Calculated properties

formula; space group; theory; remark; formation energy [eV/atom]
Hf3S4Se2; P-3m1; PBE+D3(BJ); -; -1.57
Re3B; Cmcm; SCAN; doubtful: it includes the strain energy of another functional's geometry; -0.17
orthorhombic HfLaNO2; No. 74; PW91; doubtful: it includes the strain energy of another functional's geometry; -2.94
Co2PdSi6; P-3m1; DFT (PBE); -; -0.38
Heusler Co2FeIn; No. 225; DFT (PBEsol); -; 0.05
trigonal AsNSc2; No. 156; PET-OMat-S (machine-learned potential); -; -1.09
HfZrO4; P21/c; DFT (PBEsol); -; -3.52
cubic cobalt zinc carbide Co2ZnC; No. 225; MACE-MPA-0 (machine-learned potential); -; 0.82
rhombohedral CHf3N4Zr2; No. 160; DFT (PBE); -; -1.62
TiScAl2O6; R3; SevenNet-0 (machine-learned potential); -; -3.06
hexagonal B2NSb; No. 187; rev-vdW-DF2; -; 1.59
Cu2V2O7; C2/m; vdW-DF; doubtful: it relaxed to a cell whose proportions differ from the given one's by over 8%; -1.94